Computed values

According to ωB97X, LuBiO4 (P2/c) has a calculated smallest direct gap of 6.764 eV.
According to HSE06, rhombohedral RbBiSeTe (#160) has a calculated smallest direct gap of 1.901 eV.